{"compound": "amorphous HfO2 with 6.7 OH per nm²", "system": "HfI4 adsorbed on a full inhibitor layer of ethanol (bound by EtOH + OH* → C2H5O* + H2O; 5.9 per nm²), less one molecule per cell,, 1.19 nm² cell", "method": "r2SCAN+rVV10", "remark": "one patch of a glass that a learned potential made", "d_min(I_molecule–Hf_surface) [Å]": 4.04, "h(Hf) of the precursor above the uppermost heavy atom of the unperturbed layer [Å]": 0.0, "net Bader charge of the adsorbed molecule [e]": 0.06}